First-principles data

crystal	space group	system	theory	result	observed
Cu2ZnSnSSe3	P1	-	rev-vdW-DF2	calculated band gap 0.0 eV	Cu2ZnSn(S0.25Se0.75)4 (alloy, kesterite, I-4): optical gap = 1.1 eV (film, solar cell absorber, S/(S+Se) ratio by EDS, external quantum efficiency)
HgPdMgLi	F$\bar{4}$3m	zinc-for-mercury substitution, 1/8 substitution	PET-OMAD-S (machine-learned potential)	substitutional energy 0.1 eV	-